crystal & space group & case & functional & remark & static relative permittivity \\
\hline
ZnCdMg₂S₄ & Pm & with the lattice vectors of Mg₂CdZnSe₄ & DFT (PBE) & - & 10.9 \\
BaMg2P2 & P-3m1 & +2.25% biaxial strain in the (0001) plane, other dimensions held & DFT (PBEsol) & - & 16.6 \\
GaYN₂ & R-3m & - & DFT (PBEsol) & - & 51.3 \\
PtRb₂C₂ & P-3m1 & - & DFT (PBE) & doubtful & 13.9 \\